Relaxed structures from a DFT study of MeOH adsorbed on graphite(0001)

They can include metastable forms and reference structures, such as a clean host or a free molecule. Learned potentials proposed many of the starting structures, and made any amorphous part.

A slab (C151H4O), relaxed in r2SCAN+rVV10 with the first 100 atoms held:
156
Lattice="12.2736 0 0 -6.1368 10.6293 0 0 0 24" pbc="T T F"
C 0 0 5
C 2.455 0 5
C 4.909 0 5
C 7.364 0 5
C 9.819 0 5
C 0 1.417 5
C 2.455 1.417 5
C 4.909 1.417 5
C 7.364 1.417 5
C 9.819 1.417 5
C -1.227 2.126 5
C 1.227 2.126 5
C 3.682 2.126 5
C 6.137 2.126 5
C 8.591 2.126 5
C -1.227 3.543 5
C 1.227 3.543 5
C 3.682 3.543 5
C 6.137 3.543 5
C 8.591 3.543 5
C -2.455 4.252 5
C 0 4.252 5
C 2.455 4.252 5
C 4.909 4.252 5
C 7.364 4.252 5
C -2.455 5.669 5
C 0 5.669 5
C 2.455 5.669 5
C 4.909 5.669 5
C 7.364 5.669 5
C -3.682 6.378 5
C -1.227 6.378 5
C 1.227 6.378 5
C 3.682 6.378 5
C 6.137 6.378 5
C -3.682 7.795 5
C -1.227 7.795 5
C 1.227 7.795 5
C 3.682 7.795 5
C 6.137 7.795 5
C -4.909 8.503 5
C -2.455 8.503 5
C 0 8.503 5
C 2.455 8.503 5
C 4.909 8.503 5
C -4.909 9.921 5
C -2.455 9.921 5
C 0 9.921 5
C 2.455 9.921 5
C 4.909 9.921 5
C 0 0 8.342
C 2.455 0 8.342
C 4.909 0 8.342
C 7.364 0 8.342
C 9.819 0 8.342
C 1.227 0.709 8.342
C 3.682 0.709 8.342
C 6.137 0.709 8.342
C 8.591 0.709 8.342
C 11.046 0.709 8.342
C -1.227 2.126 8.342
C 1.227 2.126 8.342
C 3.682 2.126 8.342
C 6.137 2.126 8.342
C 8.591 2.126 8.342
C 0 2.834 8.342
C 2.455 2.834 8.342
C 4.909 2.834 8.342
C 7.364 2.834 8.342
C 9.819 2.834 8.342
C -2.455 4.252 8.342
C 0 4.252 8.342
C 2.455 4.252 8.342
C 4.909 4.252 8.342
C 7.364 4.252 8.342
C -1.227 4.96 8.342
C 1.227 4.96 8.342
C 3.682 4.96 8.342
C 6.137 4.96 8.342
C 8.591 4.96 8.342
C -3.682 6.378 8.342
C -1.227 6.378 8.342
C 1.227 6.378 8.342
C 3.682 6.378 8.342
C 6.137 6.378 8.342
C -2.455 7.086 8.342
C 0 7.086 8.342
C 2.455 7.086 8.342
C 4.909 7.086 8.342
C 7.364 7.086 8.342
C -4.909 8.503 8.342
C -2.455 8.503 8.342
C 0 8.503 8.342
C 2.455 8.503 8.342
C 4.909 8.503 8.342
C -3.682 9.212 8.342
C -1.227 9.212 8.342
C 1.227 9.212 8.342
C 3.682 9.212 8.342
C 6.137 9.212 8.342
C 0.098 1.348 11.695
C 2.553 1.348 11.706
C 5.007 1.348 11.708
C 7.462 1.348 11.705
C 9.916 1.348 11.695
C -1.13 2.057 11.696
C 1.326 2.057 11.703
C 3.78 2.056 11.708
C 6.234 2.056 11.707
C 8.689 2.056 11.702
C -1.13 3.474 11.703
C 1.325 3.474 11.706
C 3.78 3.474 11.708
C 6.234 3.473 11.708
C 8.689 3.474 11.705
C -2.357 4.182 11.705
C 0.098 4.182 11.705
C 2.552 4.182 11.707
C 5.007 4.182 11.707
C 7.462 4.182 11.707
C -2.357 5.599 11.707
C 0.098 5.599 11.707
C 2.552 5.599 11.707
C 5.007 5.599 11.705
C 7.462 5.599 11.707
C -3.584 6.308 11.707
C -1.13 6.308 11.708
C 1.325 6.308 11.707
C 3.78 6.308 11.704
C 6.234 6.308 11.704
C -3.584 7.725 11.706
C -1.13 7.725 11.709
C 1.325 7.725 11.706
C 3.78 7.725 11.699
C 6.234 7.725 11.699
C -4.812 8.433 11.702
C -2.357 8.434 11.708
C 0.098 8.434 11.708
C 2.552 8.434 11.701
C 5.007 8.433 11.691
C -4.811 9.851 11.701
C -2.357 9.851 11.708
C 0.098 9.851 11.707
C 2.552 9.851 11.699
C 5.006 9.85 11.685
C -6.039 10.559 11.691
C -3.584 10.56 11.705
C -1.13 10.56 11.708
C 1.325 10.56 11.704
C 3.779 10.56 11.69
H 11.484 0.607 14.018
H 3.927 9.378 14.456
H 5.662 9.045 14.695
O 11.236 0.419 14.927
C 4.819 9.662 15.029
H 4.631 9.454 16.081

A slab (C151H4O), relaxed in r2SCAN+rVV10 with the first 100 atoms held:
156
Lattice="12.2736 0 0 -6.1368 10.6293 0 0 0 24" pbc="T T F"
C 0 0 5
C 2.455 0 5
C 4.909 0 5
C 7.364 0 5
C 9.819 0 5
C 0 1.417 5
C 2.455 1.417 5
C 4.909 1.417 5
C 7.364 1.417 5
C 9.819 1.417 5
C -1.227 2.126 5
C 1.227 2.126 5
C 3.682 2.126 5
C 6.137 2.126 5
C 8.591 2.126 5
C -1.227 3.543 5
C 1.227 3.543 5
C 3.682 3.543 5
C 6.137 3.543 5
C 8.591 3.543 5
C -2.455 4.252 5
C 0 4.252 5
C 2.455 4.252 5
C 4.909 4.252 5
C 7.364 4.252 5
C -2.455 5.669 5
C 0 5.669 5
C 2.455 5.669 5
C 4.909 5.669 5
C 7.364 5.669 5
C -3.682 6.378 5
C -1.227 6.378 5
C 1.227 6.378 5
C 3.682 6.378 5
C 6.137 6.378 5
C -3.682 7.795 5
C -1.227 7.795 5
C 1.227 7.795 5
C 3.682 7.795 5
C 6.137 7.795 5
C -4.909 8.503 5
C -2.455 8.503 5
C 0 8.503 5
C 2.455 8.503 5
C 4.909 8.503 5
C -4.909 9.921 5
C -2.455 9.921 5
C 0 9.921 5
C 2.455 9.921 5
C 4.909 9.921 5
C 0 0 8.342
C 2.455 0 8.342
C 4.909 0 8.342
C 7.364 0 8.342
C 9.819 0 8.342
C 1.227 0.709 8.342
C 3.682 0.709 8.342
C 6.137 0.709 8.342
C 8.591 0.709 8.342
C 11.046 0.709 8.342
C -1.227 2.126 8.342
C 1.227 2.126 8.342
C 3.682 2.126 8.342
C 6.137 2.126 8.342
C 8.591 2.126 8.342
C 0 2.834 8.342
C 2.455 2.834 8.342
C 4.909 2.834 8.342
C 7.364 2.834 8.342
C 9.819 2.834 8.342
C -2.455 4.252 8.342
C 0 4.252 8.342
C 2.455 4.252 8.342
C 4.909 4.252 8.342
C 7.364 4.252 8.342
C -1.227 4.96 8.342
C 1.227 4.96 8.342
C 3.682 4.96 8.342
C 6.137 4.96 8.342
C 8.591 4.96 8.342
C -3.682 6.378 8.342
C -1.227 6.378 8.342
C 1.227 6.378 8.342
C 3.682 6.378 8.342
C 6.137 6.378 8.342
C -2.455 7.086 8.342
C 0 7.086 8.342
C 2.455 7.086 8.342
C 4.909 7.086 8.342
C 7.364 7.086 8.342
C -4.909 8.503 8.342
C -2.455 8.503 8.342
C 0 8.503 8.342
C 2.455 8.503 8.342
C 4.909 8.503 8.342
C -3.682 9.212 8.342
C -1.227 9.212 8.342
C 1.227 9.212 8.342
C 3.682 9.212 8.342
C 6.137 9.212 8.342
C 0.073 0.037 11.7
C 2.526 0.037 11.705
C 4.981 0.037 11.713
C 7.436 0.037 11.713
C 9.891 0.037 11.708
C 0.072 1.454 11.692
C 2.526 1.454 11.704
C 4.981 1.454 11.713
C 7.436 1.454 11.712
C 9.891 1.454 11.704
C -1.155 2.162 11.695
C 1.299 2.162 11.697
C 3.753 2.163 11.71
C 6.209 2.163 11.713
C 8.664 2.163 11.709
C -1.156 3.58 11.702
C 1.299 3.579 11.705
C 3.754 3.58 11.712
C 6.209 3.58 11.713
C 8.663 3.58 11.709
C -2.383 4.289 11.708
C 0.072 4.289 11.706
C 2.527 4.289 11.711
C 4.981 4.289 11.714
C 7.436 4.289 11.712
C -2.383 5.706 11.711
C 0.072 5.706 11.711
C 2.527 5.706 11.714
C 4.982 5.706 11.715
C 7.436 5.706 11.713
C -3.61 6.415 11.713
C -1.156 6.415 11.712
C 1.299 6.415 11.713
C 3.754 6.415 11.715
C 6.209 6.415 11.714
C -3.61 7.832 11.713
C -1.156 7.832 11.713
C 1.299 7.832 11.714
C 3.754 7.832 11.715
C 6.209 7.832 11.713
C -4.838 8.542 11.71
C -2.383 8.541 11.713
C 0.072 8.54 11.714
C 2.527 8.541 11.714
C 4.982 8.541 11.713
C -4.838 9.958 11.704
C -2.384 9.958 11.711
C 0.072 9.958 11.714
C 2.527 9.958 11.713
C 4.982 9.958 11.707
H 0.093 2.621 14.454
O 1.125 0.816 14.718
H 11.402 1.151 14.671
H 1.934 1.284 14.941
C 0.027 1.673 15.001
H -0.064 1.883 16.072

A slab (C151H4O), relaxed in r2SCAN+rVV10 with the first 100 atoms held:
156
Lattice="12.2736 0 0 -6.1368 10.6293 0 0 0 24" pbc="T T F"
C 0 0 5
C 2.455 0 5
C 4.909 0 5
C 7.364 0 5
C 9.819 0 5
C 0 1.417 5
C 2.455 1.417 5
C 4.909 1.417 5
C 7.364 1.417 5
C 9.819 1.417 5
C -1.227 2.126 5
C 1.227 2.126 5
C 3.682 2.126 5
C 6.137 2.126 5
C 8.591 2.126 5
C -1.227 3.543 5
C 1.227 3.543 5
C 3.682 3.543 5
C 6.137 3.543 5
C 8.591 3.543 5
C -2.455 4.252 5
C 0 4.252 5
C 2.455 4.252 5
C 4.909 4.252 5
C 7.364 4.252 5
C -2.455 5.669 5
C 0 5.669 5
C 2.455 5.669 5
C 4.909 5.669 5
C 7.364 5.669 5
C -3.682 6.378 5
C -1.227 6.378 5
C 1.227 6.378 5
C 3.682 6.378 5
C 6.137 6.378 5
C -3.682 7.795 5
C -1.227 7.795 5
C 1.227 7.795 5
C 3.682 7.795 5
C 6.137 7.795 5
C -4.909 8.503 5
C -2.455 8.503 5
C 0 8.503 5
C 2.455 8.503 5
C 4.909 8.503 5
C -4.909 9.921 5
C -2.455 9.921 5
C 0 9.921 5
C 2.455 9.921 5
C 4.909 9.921 5
C 0 0 8.342
C 2.455 0 8.342
C 4.909 0 8.342
C 7.364 0 8.342
C 9.819 0 8.342
C 1.227 0.709 8.342
C 3.682 0.709 8.342
C 6.137 0.709 8.342
C 8.591 0.709 8.342
C 11.046 0.709 8.342
C -1.227 2.126 8.342
C 1.227 2.126 8.342
C 3.682 2.126 8.342
C 6.137 2.126 8.342
C 8.591 2.126 8.342
C 0 2.834 8.342
C 2.455 2.834 8.342
C 4.909 2.834 8.342
C 7.364 2.834 8.342
C 9.819 2.834 8.342
C -2.455 4.252 8.342
C 0 4.252 8.342
C 2.455 4.252 8.342
C 4.909 4.252 8.342
C 7.364 4.252 8.342
C -1.227 4.96 8.342
C 1.227 4.96 8.342
C 3.682 4.96 8.342
C 6.137 4.96 8.342
C 8.591 4.96 8.342
C -3.682 6.378 8.342
C -1.227 6.378 8.342
C 1.227 6.378 8.342
C 3.682 6.378 8.342
C 6.137 6.378 8.342
C -2.455 7.086 8.342
C 0 7.086 8.342
C 2.455 7.086 8.342
C 4.909 7.086 8.342
C 7.364 7.086 8.342
C -4.909 8.503 8.342
C -2.455 8.503 8.342
C 0 8.503 8.342
C 2.455 8.503 8.342
C 4.909 8.503 8.342
C -3.682 9.212 8.342
C -1.227 9.212 8.342
C 1.227 9.212 8.342
C 3.682 9.212 8.342
C 6.137 9.212 8.342
C -0.074 1.328 11.691
C 2.381 1.329 11.704
C 4.836 1.329 11.713
C 7.29 1.329 11.712
C 9.746 1.328 11.701
C 1.153 2.037 11.694
C 3.608 2.038 11.709
C 6.063 2.037 11.713
C 8.518 2.037 11.708
C 10.973 2.037 11.694
C -1.301 3.454 11.702
C 1.154 3.454 11.7
C 3.608 3.455 11.709
C 6.063 3.455 11.713
C 8.518 3.455 11.71
C -0.073 4.163 11.704
C 2.381 4.163 11.707
C 4.836 4.163 11.712
C 7.29 4.163 11.713
C 9.745 4.163 11.709
C -2.529 5.581 11.713
C -0.074 5.581 11.71
C 2.381 5.581 11.711
C 4.836 5.581 11.714
C 7.29 5.581 11.715
C -1.301 6.289 11.713
C 1.154 6.289 11.712
C 3.608 6.29 11.713
C 6.063 6.29 11.715
C 8.518 6.289 11.715
C -3.756 7.707 11.715
C -1.301 7.707 11.715
C 1.154 7.707 11.714
C 3.609 7.707 11.714
C 6.063 7.707 11.714
C -2.529 8.415 11.715
C -0.074 8.415 11.714
C 2.381 8.415 11.713
C 4.836 8.416 11.712
C 7.29 8.415 11.714
C -4.984 9.833 11.709
C -2.529 9.832 11.714
C -0.074 9.832 11.714
C 2.382 9.832 11.711
C 4.836 9.833 11.706
C -3.756 10.541 11.709
C -1.301 10.541 11.713
C 1.154 10.541 11.712
C 3.609 10.541 11.706
C 6.062 10.541 11.701
H -0.096 2.604 14.415
O 11.105 0.829 14.723
H 0.835 1.121 14.676
H 10.305 1.326 14.915
C -0.054 1.67 14.987
H 0.037 1.908 16.053

A slab (C151H4O), relaxed in r2SCAN+rVV10 with the first 100 atoms held:
156
Lattice="12.2736 0 0 -6.1368 10.6293 0 0 0 24" pbc="T T F"
C 0 0 5
C 2.455 0 5
C 4.909 0 5
C 7.364 0 5
C 9.819 0 5
C 0 1.417 5
C 2.455 1.417 5
C 4.909 1.417 5
C 7.364 1.417 5
C 9.819 1.417 5
C -1.227 2.126 5
C 1.227 2.126 5
C 3.682 2.126 5
C 6.137 2.126 5
C 8.591 2.126 5
C -1.227 3.543 5
C 1.227 3.543 5
C 3.682 3.543 5
C 6.137 3.543 5
C 8.591 3.543 5
C -2.455 4.252 5
C 0 4.252 5
C 2.455 4.252 5
C 4.909 4.252 5
C 7.364 4.252 5
C -2.455 5.669 5
C 0 5.669 5
C 2.455 5.669 5
C 4.909 5.669 5
C 7.364 5.669 5
C -3.682 6.378 5
C -1.227 6.378 5
C 1.227 6.378 5
C 3.682 6.378 5
C 6.137 6.378 5
C -3.682 7.795 5
C -1.227 7.795 5
C 1.227 7.795 5
C 3.682 7.795 5
C 6.137 7.795 5
C -4.909 8.503 5
C -2.455 8.503 5
C 0 8.503 5
C 2.455 8.503 5
C 4.909 8.503 5
C -4.909 9.921 5
C -2.455 9.921 5
C 0 9.921 5
C 2.455 9.921 5
C 4.909 9.921 5
C 0 0 8.342
C 2.455 0 8.342
C 4.909 0 8.342
C 7.364 0 8.342
C 9.819 0 8.342
C 1.227 0.709 8.342
C 3.682 0.709 8.342
C 6.137 0.709 8.342
C 8.591 0.709 8.342
C 11.046 0.709 8.342
C -1.227 2.126 8.342
C 1.227 2.126 8.342
C 3.682 2.126 8.342
C 6.137 2.126 8.342
C 8.591 2.126 8.342
C 0 2.834 8.342
C 2.455 2.834 8.342
C 4.909 2.834 8.342
C 7.364 2.834 8.342
C 9.819 2.834 8.342
C -2.455 4.252 8.342
C 0 4.252 8.342
C 2.455 4.252 8.342
C 4.909 4.252 8.342
C 7.364 4.252 8.342
C -1.227 4.96 8.342
C 1.227 4.96 8.342
C 3.682 4.96 8.342
C 6.137 4.96 8.342
C 8.591 4.96 8.342
C -3.682 6.378 8.342
C -1.227 6.378 8.342
C 1.227 6.378 8.342
C 3.682 6.378 8.342
C 6.137 6.378 8.342
C -2.455 7.086 8.342
C 0 7.086 8.342
C 2.455 7.086 8.342
C 4.909 7.086 8.342
C 7.364 7.086 8.342
C -4.909 8.503 8.342
C -2.455 8.503 8.342
C 0 8.503 8.342
C 2.455 8.503 8.342
C 4.909 8.503 8.342
C -3.682 9.212 8.342
C -1.227 9.212 8.342
C 1.227 9.212 8.342
C 3.682 9.212 8.342
C 6.137 9.212 8.342
C -0.012 0.032 11.709
C 2.443 0.032 11.709
C 4.898 0.032 11.709
C 7.352 0.032 11.709
C 9.807 0.032 11.709
C -0.012 1.449 11.709
C 2.443 1.449 11.707
C 4.898 1.449 11.707
C 7.353 1.449 11.709
C 9.807 1.449 11.709
C -1.239 2.158 11.709
C 1.215 2.158 11.706
C 3.67 2.157 11.705
C 6.125 2.158 11.707
C 8.58 2.158 11.709
C -1.239 3.575 11.708
C 1.215 3.575 11.701
C 3.671 3.575 11.698
C 6.126 3.575 11.705
C 8.58 3.575 11.709
C -2.467 4.284 11.709
C -0.012 4.284 11.704
C 2.442 4.285 11.694
C 4.899 4.285 11.699
C 7.353 4.284 11.707
C -2.467 5.701 11.709
C -0.012 5.701 11.704
C 2.443 5.702 11.693
C 4.898 5.702 11.698
C 7.352 5.701 11.707
C -3.694 6.41 11.709
C -1.239 6.41 11.708
C 1.216 6.41 11.7
C 3.671 6.41 11.696
C 6.125 6.41 11.704
C -3.694 7.827 11.709
C -1.239 7.827 11.709
C 1.216 7.827 11.705
C 3.67 7.826 11.703
C 6.125 7.827 11.707
C -4.922 8.535 11.709
C -2.467 8.535 11.71
C -0.012 8.535 11.708
C 2.443 8.535 11.706
C 4.898 8.535 11.706
C -4.921 9.952 11.709
C -2.467 9.953 11.709
C -0.012 9.952 11.709
C 2.443 9.952 11.709
C 4.898 9.952 11.709
H 3.703 4.264 14.193
H 1.495 5.013 14.363
O 3.55 5.016 14.774
C 2.198 4.97 15.204
H 1.985 4.074 15.798
H 2.037 5.846 15.831
